Computed values

Within r²SCAN+rVV10, elpasolite AlNaK2H6(110) surface is found to have a surface energy of 0.60 J/m².
The (213) surface of Nb5Si3 (space group I4/mcm) was studied in r2SCAN, where its surface energy equals 2.37 J/m².